When Mg4Co4MnAl4Ge3O24 in R-3 is calculated with r2SCAN, the D_calc is 5.09 g/cc, the ΔE vs. competing phases is 70 meV atom⁻¹ and the cohesive energy is 5.36 eV atom⁻¹.
As measured, NaFeO2 (phase not stated) has a density of 4.05 g/cm³. We ran r2SCAN on NaFeO2 (sodium ferrite) in P31c and found that its D_calc is 2.86 g/cc, its ΔE vs. competing phases is 90 meV atom⁻¹ and its cohesive energy is 4.56 eV atom⁻¹.